First-principles data

compound, symmetry, case, theory, remark, result
HfTiSSe3, -, isolated sheet, r2SCAN, -, lattice constant a 3.643 Å; lattice constant b 6.302 Å; height between the outermost atoms 3.151 Å
Pb4SeTe3, Cmmm, -, GFN1-xTB (tight binding), -, volume 29.1 Å³/atom
Ca2LaTaN4, Pmn2_1, "neutral Ca_Ta, 32-atom cell, from the pure elements", SevenNet-0 (machine-learned potential), doubtful: it relaxed to a cell whose proportions differ from the given one's by over 8%, formation energy 6.12 eV
RuPtAgAl, F-43m, -, PBEsol, -, density of states within about 0.4 eV of the Fermi level 0.883 states/eV per atom
InGaS3, Cc, -, PBEsol, -, onset of strong absorption (10 per μm) 2.907 eV; reflectance at 589 nm 24.04 %; refractive index at 589 nm 2.917; extinction coefficient at 589 nm 0.129; refractive index at 193 nm 2.267; extinction coefficient at 193 nm 1.936
Ga3Al3PSb5, Pmm2, "neutral Al_Ga (site 2 of 3), 24-atom cell, from the pure elements", PBEsol, -, formation energy -0.18 eV
LaCo2SiP, I4mm, "(1 0 0) facet, 7.9 Å film", r2SCAN, doubtful, work function 3.86 eV
Hf2FeCu, P4/mmm, -, HSE06, -, magnetic moment 0.14 μB/atom
Mg4Au5Al, P4/mmm, -, BEEF-vdW, doubtful, density of states within about 0.4 eV of the Fermi level 0.250 states/eV per atom
Al5P4As, Cm, "neutral V_Al (site 1 of 5), 50-atom cell", vdW-DF2, "doubtful: the run may have ended in a false, metastable or unconverged electronic or spin state", net spin moment of the cell 0.997 μB; largest spin moment on one atom 0.256 μB
Hf2ZrIrAu2Al3, Amm2, "Na_Zr, 1 in 4", optB86b-vdW, -, density of states within about 0.4 eV of the Fermi level 0.561 states/eV per atom
AuAgCuIn3, C2/m, -, r2SCAN, -, density of states within about 0.4 eV of the Fermi level 0.322 states/eV per atom
Zr3Co2PtAl3, P-62m, "(10-10) surface, 6.0 Å film", rVV10, -, calculated band gap 0.00 eV
AgCu5Sn2, Pmm2, "Sb substituting for Sn (site 2 of 2), 25% Sb", HSE06, -, density of states within about 0.4 eV of the Fermi level 0.188 states/eV per atom
Ir3Rh, I4/mmm, "(1 0 0) facet, 9.5 Å film", PBEsol, -, density of states within about 0.2 eV of the Fermi level 1.150 states/eV per atom
Pb2Cd2S3Te, Cm, "(010) surface, 6.1 Å film", GAM, -, ionization potential 5.01 eV